The reaction Ge-S + HCl → Ge-Cl + H-S of one molecule with one Ge-S bond in GeS2 glass (at one 2.27 Å bond picked as typical, with the attacked Ge bonded to 4 S, and the leaving S to 2 Ge at an angle of 82° to the bond) was studied in PBE0-D3(BJ) on r2SCAN+rVV10 geometries (remark: the same calculation in r2SCAN+rVV10 missed its lab check on reaction energies; a learned potential made the glass), where its ΔEr with respect to the isolated gas molecule and the empty glass host (exothermic if < 0) equals -0.09 eV.
A surface Ge atom (bonded to 3 Ge, and to Cl of the adsorbate; 0.6 Å below the adsorbate-free surface's top heavy atom) beside intact adsorbed AlMe2Cl on clean Ge(100)-p(2×2) with buckled dimers (coverage 0.78 per nm²) was studied in r2SCAN on r2SCAN+rVV10 geometries (remark: at best metastable, as a reacted form is lower), where its Bader charge on Ge in the ground state equals 0.26 e and its Bader atomic charge q(Ge) in the core-hole final state, hole charge counted equals 0.03 e.
One impact of a neutral 25 eV Xe atom on surface-fluorinated monoclinic HfO2(-111) (F areal density 18.3 nm⁻²) (incident along the normal, on a line that passes 1.14 Å from F 1.0 Å above the top and 1.30 Å from Hf 0.5 Å below the top, slab at 0 K, at the moment of the greatest force on the projectile) was studied in r2SCAN+rVV10 on r2SCAN geometries (remark: not checked against measurements; one trajectory, not a mean), where its potential energy U, with U = 0 for the slab at rest and the projectile infinitely far away equals 11.53 eV.
Within HSE06 ΔSCF, a Si atom (bonded to 1 H at 1.47 Å, 2 Si at 2.34 to 2.35 Å and 1 Ge at 2.39 Å; bonded to the added H; 1.5 Å into the Si0.75Ge0.25 from the Si0.75Ge0.25/SiO2 interface at the channel's upper face) at a Si vacancy with added 4 H (charge 0; 3.0 Å into the Si0.75Ge0.25 from the Si0.75Ge0.25/SiO2 interface at the channel's upper face) in a stack of HfO2/SiO2/strained-Si0.75Ge0.25(001) stack (Si in-plane lattice parameter) (remark: atoms' shifts narrowly missed their lab check; one small model of the interface; the alloy is an ordered stand-in; the frozen core made Si's shifts 12% too large in test molecules) is found to have a Si 2p CLS vs. the mean BE in the defect-free Si0.75Ge0.25 interior of -0.13 eV.
Within transition-state theory on PBEsol, a single Cu adatom at a B step (with a triangular microfacet) of Zr(0001) (remark: the same calculation in r2SCAN+rVV10 missed its lab check on barriers) is found to have a rate constant k(25 °C) per path for descent of the step by hopping of 0.10 s⁻¹, a rate constant k(100 °C) per path for descent of the step by hopping of 49 s⁻¹, a rate constant k(250 °C) per path for descent of the step by hopping of 55000 s⁻¹ and a rate constant k(400 °C) per path for descent of the step by hopping of 2.7e+06 s⁻¹.
the Ir(100) surface reaction Ir(cyclo[CH2CHCHCHCHCH])(EtCp)* → Ir(EtCp)* + cyclo[CH2CHCHCHCHCH]* was studied in harmonic transition-state theory on optB88-vdW//rev-vdW-DF2 (remark: the same calculation in rev-vdW-DF2 missed its lab check on barriers; an adsorbate's ring lies on the surface, and has nearly left its metal), where its log10 k_fwd (s⁻¹) at 200 °C equals 4.4, its log10 k_fwd (s⁻¹) at 300 °C equals 5.9 and its log10 k_fwd (s⁻¹) at 400 °C equals 6.9.
Within DFT-r2SCAN, Rh interstitial migration in AlTiN2 (space group I4_1/amd) (an ordered alloy) is found to have a Bader atomic charge of rhodium in the transition-state configuration of -0.39 e, a magnetic moment of Rh at the transition state of 0 μB, a V_rel (saddle point) of 26.5 Å³, a closest Rh-N contact in the saddle-point configuration of 1.87 angstrom, a closest Rh-Al contact in the saddle-point configuration of 2.08 angstrom and a closest Rh-Ti contact in the saddle-point configuration of 2.09 angstrom.
The reaction Al-O-H* + Zr(NMe2)4 → Al-O-Zr(NMe2)3* + HNMe2 (next cycle's ligand exchange; following O-H* + AlMe3 → O-AlMe2* + CH4 and then O-AlMe2* + H2O → O-AlMe(OH)* + CH4 and then O-AlMe(OH)* + H2O → O-Al(OH)2* + CH4; the grafted Al is bonded to one O and one OH of the surface) on OH-terminated α-cristobalite SiO2(101) with 4.9 OH nm⁻² as single silanols (1.63 nm² cell) was studied in RPBE//r2SCAN+rVV10 (remark: not checked against measurements; other bonds change too; the starting surface has a lower form), where its reaction energy from separated reactants to separated products equals -0.32 eV, its reaction energy from isolated reactants to adsorbed products (before desorption) equals -1.07 eV and its energy required to desorb the gaseous product equals 0.75 eV.
Within r2SCAN on HSE06 geometries, B substituting for Ga adjacent to Cd substituting for Ga in wurtzite GaN (space group P6_3mc) (charge 0, spin 1/2, about C1 symmetry, nucleus: N with 1 B at 1.65 Å and 3 Ga at 2.00 to 2.01 Å, 2.51 Å from the atom with the most spin) is found to have a ¹⁴N quadrupole coupling constant e²qQ/h of 0.98 MHz and a Voronoi atomic spin population ρ of 0.084 electrons.
Within harmonic transition-state theory on RPBE//rev-vdW-DF2, the reaction CH3CH2OH* + Cl* → CH3CH2O* + HCl* on Mo(110) precovered with 8.0 Cl per nm² (1.12 nm² cell) (remark: the layer rearranges into a higher form than its reference, and a lower one may exist; the barrier may be too high, as the path starts above the reactants' lowest state; may be too fast, as any rise to the separated fragments isn't counted) is found to have a log10 k_fwd (s⁻¹ per site, unit coverages) at 200 °C of 0.5, a log10 k_fwd (s⁻¹ per site, unit coverages) at 300 °C of 2.7 and a log10 k_fwd (s⁻¹ per site, unit coverages) at 400 °C of 4.3.
Within HSE06 on r2SCAN geometries, a Zn atom (bonded to 4 O; 3.97 Å from the defect) at interstitial H (charge -1; as H on metal; nearest metals Zn at 1.6 Å, Zn at 1.7 Å, Zn at 2.4 Å, Zn at 2.5 Å and In at 3.1 Å) in amorphous oxide of In and Zn in the atomic ratio 1:5 (remark: such values missed their lab check; a learned potential made the glass; usually not the lowest form at this charge; the sign means little, as η is near 1) is found to have a ⁶⁷Zn C_Q of -26.4 MHz.
Within r2SCAN-D4/SMD//B3LYP-D4, cleavage of the Si–C bond in Si(OH)3-CH3, a molecular model of low-k organosilicate glass, by aqueous HF (4 further explicit waters, etchant at 1 mol/L, associative path) (remark: this method missed its lab check) is found to have a Gibbs free energy barrier at 25 °C (largest rise from the reactants or any preceding minimum) of 150.8 kJ/mol and a per-bond log10 TST rate (rate in s⁻¹) for 1 M etchant at T = 25 °C of -13.6.
Within ωB97M-V/SMD//B3LYP-D4 with no outer waters, [Hf(C2H4NO2)(OH)2(H2O)3]⁺ dissolved in water (pentagonal bipyramidal, singlet, ligand bound by 1 amine N and 1 carboxyl O; ligand, in any protonation state: glycinate) is found to have a Hf IAO atomic charge of 1.70 e, an intrinsic atomic orbital charge on the glycinate ligand of -0.40 e, a mean IAO fragment charge per hydroxido ligand of -0.46 e, a mean IAO charge of the aqua ligands of 0.20 e and a net atomic charge of the most positive H from IAO population analysis of 0.444 e.
the step Al(CH3CH(CH2)CH3)2(EtCp)* ⟶ Al(CH3CH(CH2)CH3)2* + (EtCp)* over Al-terminated Ni2Al3(10-11) was studied in r2SCAN+rVV10//rev-vdW-DF2 (remark: the same calculation in rev-vdW-DF2 missed its lab check; an adsorbate's ring lies on the surface, and has nearly left its metal), where its activation energy (Ea) relative to the adsorbed reactant state equals 0.22 eV.
Within HSE06 on r2SCAN geometries, an O atom (bonded to 2 Ga and 1 Zn; 3.55 Å from the defect) at interstitial H (charge -1; as H on metal; nearest metals Zn at 1.6 Å, Zn at 1.8 Å, Zn at 2.9 Å, In at 3.3 Å and Ga at 3.5 Å) in In-Ga-Zn oxide (amorphous, 1:2:1 metal atomic ratio) (remark: such values missed their lab check; a learned potential made the glass; usually not the lowest form at this charge; includes a lasting rearrangement of the glass) is found to have a ¹⁷O quadrupolar coupling constant C_Q of 4.08 MHz.
Within rev-vdW-DF2, an ordered monolayer of the carboxylic acid C11H5F17O2 (R-COOH → RCOO* + H*, R = 1H,1H,2H,2H-perfluorodecyl, H* on a surface anion) on bare hexagonal La2O3(0001) (2.49 molecules per nm², 1 per cell) (remark: includes a rearrangement of the surface) is found to have a tail gauche bond count of 0 per cell, an average number of molecule–surface bonds of 4 per molecule and a mean molecule–substrate oxygen–lanthanum bond distance of 2.77 angstrom.
Within RPBE, Ni substituting for Ru at the metastable form of the coincidence interface of RuAl(110) with O-terminated α-quartz SiO2(0001) (one solute atom per 1.26 nm², matched at 10:6 surface cells, rotated by 0°, SiO2 strained by 1.1% and -1%) (remark: not checked against measurements; an idealized interface, with no sites tried inside the SiO2; the partner has distorted; the clean interface may be only metastable; the host has moments that may be an artifact; the interface was relaxed in a higher electronic state; the solute relaxes over 1 Å off that site) is found to have a segregation energy at the most stable site, relative to a substitutional site in bulk RuAl (negative = favorable segregation) of -0.48 eV.
Within r2SCAN+rVV10, the ligand transfer F* + AlCl3 → Cl* + AlFCl2, which hands Cl to a top Li atom (originally bonded to 5 F) on LiF(100) slab (1.18 nm² cell) (remark: this method missed its lab check on barriers; a higher saddle may lie on the way; a lower path may exist) is found to have an energy barrier from the adsorbed state of 0.94 eV, a TS energy relative to separated reactants of -0.94 eV, a reverse activation energy from the adsorbed products of 0.83 eV and a largest cumulative energy rise from any state to a later one on the reaction and desorption pathway of 1.94 eV.
An O atom (bonded to 4 In at 2.14 to 2.29 Å) in amorphous oxide of In and Zn in the atomic ratio 5:1 (defect-free, quenched sample 4) was studied in LAK on r2SCAN geometries (remark: such values missed their lab check; a learned potential made the glass), where its ¹⁷O quadrupolar coupling constant C_Q equals 1.70 MHz.
Within HISS, F interstitial in amorphous Ga-Zn-O (Ga:Zn = 1:1) (remark: a learned potential made the glass; not checked against measurements; a lower hop is often missed; one hop doesn't show how mobile it is) is found to have a standard deviation over sites of the lowest single-hop barrier for F migration, charge -1 of 0.53 eV.
An O atom (bonded to 1 In, 1 Ga and 1 Zn; 3.69 Å from the defect) at an O vacancy with one H 2.2 Å away (charge -1; as H on metal; the missing O was bonded to 2 In and 1 Zn; the metals nearest to the vacant site are Zn at 1.7 Å, In at 2.0 Å, In at 2.4 Å, Zn at 2.9 Å and Ga at 3.5 Å) in In-Ga-Zn oxide (amorphous, 2:1:2 metal atomic ratio) was studied in DFT-r2SCAN (remark: not checked against measurements; a learned potential made the glass; metals trap two of the electrons, and in HSE06 such forms are almost never as stable as charge +1; without the cell's charged background, about 0.2 eV higher per unit of positive charge; with the core hole its sign may differ), where its initial-state O 1s binding energy relative to the average for oxygen in the defect-free film equals 0.01 eV and its initial-state ΔBE(O 1s) vs. the same atom without the defect equals 0.29 eV.
Within r2SCAN+rVV10, Mg,Nb-codoped polar orthorhombic ZrO2 (Pca2₁) with 3.12% Mg and 6.25% Nb on the cation sites (stress-free, one quasi-random Zr29Nb2MgO64 cell, lowest unconstrained path found for polarization reversal in 32 formula units) is found to have a transition-state cell volume normalized per cation site of 33.77 Å³ and a theoretical energy band gap (at the transition state) of 3.70 eV.
Within PBE0-D3(BJ)/SMD//B3LYP-D4 with no outer waters, the aqueous conversion of [VO(C6H6O7)(OH)(H2O)] (distorted octahedral, singlet, ligand bound by 1 alcohol O and 2 carboxyl O, protonated at carboxyl O ×2) to [VO(C6H6O7)(OH)(H2O)] (octahedral, singlet, ligand bound by 1 alcohol O and 2 carboxyl O, protonated at carboxyl O ×2) (ligand, in any protonation state: citrate) (remark: not checked against measurements) is found to have a ΔG⦵ at 25 °C of 11.3 kJ/mol.
Rh interstitial migration in Ti5Si3 (space group P6_3/mcm) was studied in DFT-r2SCAN (remark: a structure wasn't relaxed in its final electronic state), where its magnetic moment of Rh at the transition state equals 0 μB, its V_rel (saddle point) equals 16.3 Å³, its closest Rh-Ti contact in the saddle-point configuration equals 2.31 angstrom and its closest Rh-Si contact in the saddle-point configuration equals 2.68 angstrom.
a free-standing rutile (P42/mnm) GeO2(110) slab with 6 cation layers (2×1 cell, bare, doped with 2 Al for Ge and 1 O vacancy per 36 Å² cell, dopants in the middle layers) was studied in r2SCAN+rVV10 (remark: not checked against measurements), where its mean change on doping in the bond vectors of cation layer 1, counted from the surface, mean of both faces equals 0.03 angstrom, its mean change on doping in the bond vectors of cation layer 2, counted from the surface, mean of both faces equals 0.04 angstrom and its mean change on doping in the bond vectors of cation layer 3, counted from the surface, mean of both faces equals 0.26 angstrom.
Within ωB97M-V//ωB97X-D3(BJ), RuO(OH)F3 + H2O → RuO(OH)2F2 + HF (gas-phase protonolysis) (remark: this method missed its lab check on transition metals' reaction enthalpies) is found to have a ΔHr(T = 298 K) of -28.6 kJ/mol, a reaction Gibbs free energy (T = 100 °C, p = 1 bar) of -21.2 kJ/mol, a reaction Gibbs free energy (T = 200 °C, p = 1 bar) of -19.3 kJ/mol, a reaction Gibbs free energy (T = 300 °C, p = 1 bar) of -17.6 kJ/mol and a reaction Gibbs free energy (T = 400 °C, p = 1 bar) of -15.9 kJ/mol.
Within DFT-PBEsol, Cu substituting for Si at the Σ9 (221)[1-10] symmetric tilt grain boundary in fluorite CoSi2 (one solute atom per 1.27 nm²) (remark: not checked against measurements) is found to have a Rice-Wang change in work of separation per solute atom, solute at its most stable site on either fracture surface (negative if embrittling) of 0.01 eV.
Within DFT-HSE06, Fe on Al's site in wurtzite AlN (space group P63mc) (charge 0, spin 5/2, about C3v symmetry, nucleus: N with 4 Al at 1.89 to 1.90 Å, 3.07 Å from the atom with the most spin) is found to have a ¹⁴N isotropic hyperfine coupling constant of 0.08 MHz, a dipolar hyperfine coupling T of ¹⁴N (A∥ = A_iso + 2T) of 0.24 MHz, a ¹⁴N quadrupole coupling constant e²qQ/h of 0.03 MHz, a Voronoi atomic spin population ρ of 0.008 electrons and a net p-electron spin within the atom's projector augmented-wave sphere of 0.005 electrons.
Within r2SCAN+rVV10, hexafluorobutadiene adsorbed on bare θ-TaN(0001), ending in Ta (coverage 1.12 per nm², reacted: split into C4F3 (on Ta) and 3 × F (on Ta), 3 C-F bonds opened) (remark: this method missed its lab check; the surface is metastable, as it has a lower form; other products may be lower) is found to have an E_ads for reactive adsorption from the gas phase (negative if exothermic) of -14.48 eV.
Within HSE06 on r2SCAN geometries, an O atom (neighbours Ga at 1.85 Å (which has 5 O), In at 2.05 Å (5 O), In at 2.12 Å (5 O); 2.39 Å from the defect) at an O vacancy (charge +2; the missing O was bonded to 3 In and 1 Ga; nearest metals In at 2.2 Å, Ga at 2.2 Å, In at 2.3 Å, In at 2.5 Å and In at 3.3 Å) in amorphous oxide of In and Ga in the atomic ratio 3:1 (remark: such values missed their lab check; a learned potential made the glass; the structure isn't a minimum in HSE06) is found to have a ¹⁷O quadrupolar coupling constant C_Q of 4.59 MHz and an electric-field-gradient (EFG) asymmetry η of 0.20.
Within rev-vdW-DF2 with spin-orbit coupling, single-layer HfSe2 stacked on polar single-layer Al2Se3 with the α-In2Se3 structure (1×1 on 1×1 cells, the polar layer strained to fit, the polar layer's dipole away from HfSe2, which lies on its sixfold side) (remark: not checked against measurements) is found to have a valence-band maximum (VBM) at Γ vs. vacuum above the slab of -5.491 eV, a VBM weight on layer 1 from the bottom of 0.00 %, a VBM weight on layer 2 from the bottom of 100 %, an E_CBM(M) − E_vac (top side) of -5.212 eV, a CBM weight on layer 1 from the bottom of 7 % and a CBM weight on layer 2 from the bottom of 93 %.
Within DFT-PBEsol, the bismuth impurity atom on the (100) facet of Cu (space group Fm-3m) (unreconstructed, with the step along [011], on the vicinal (9 -1 1) surface with terraces 11.4 Å wide, one Bi per 7.6 Å of step, with Bi in place of a top-layer Cu atom in the terrace's middle) (remark: converged only to about 0.04 eV) is found to have a ΔΦ relative to the clean surface of -0.10 eV.